First-principles data

AcGaTiO5 (C2/c) / DFT-r2SCAN / calculated smallest direct gap 3.35 eV / bandgap calculated with spin–orbit coupling (SOC) 3.28 eV
Ac2MoSbO8 (P-1) / DFT-HSE06 / calculated smallest direct gap 2.78 eV
C13H13CuN3O3 (P21) / DFT-HSE06 / calculated smallest direct gap 3.02 eV
Rb2KZrOF5 (I4mm) / DFT-HSE06 / calculated smallest direct gap 6.32 eV / bandgap calculated with spin–orbit coupling (SOC) 6.32 eV
Sr3SbBr3 (Pm-3m) / DFT-HSE06 / calculated smallest direct gap 2.24 eV / bandgap calculated with spin–orbit coupling (SOC) 2.07 eV / calculated SOC-corrected minimum direct gap 2.07 eV
C14H10N2O4PtS4 (P-1) / DFT-HSE06 / calculated smallest direct gap 1.70 eV / bandgap calculated with spin–orbit coupling (SOC) 1.60 eV / calculated SOC-corrected minimum direct gap 1.60 eV
C9H13NO5 (P-1) / DFT-HSE06 / calculated smallest direct gap 4.43 eV / bandgap calculated with spin–orbit coupling (SOC) 4.40 eV
La2PdO4 (Cmce) / DFT-HSE06 / calculated smallest direct gap 1.42 eV / bandgap calculated with spin–orbit coupling (SOC) 1.34 eV
C4H12Br4CuN2 (C2/c) / DFT-HSE06 / calculated smallest direct gap 2.09 eV
BaIn2As2 (P21/m) / r²SCAN+rVV10 / calculated smallest direct gap 0.40 eV
barium hydride bromide (BaHBr) (P4/nmm) / DFT-HSE06 / calculated smallest direct gap 4.10 eV / bandgap calculated with spin–orbit coupling (SOC) 4.08 eV
C8H12BGaIN4S2 (C2/m) / r²SCAN+rVV10 / calculated smallest direct gap 2.88 eV / bandgap calculated with spin–orbit coupling (SOC) 2.73 eV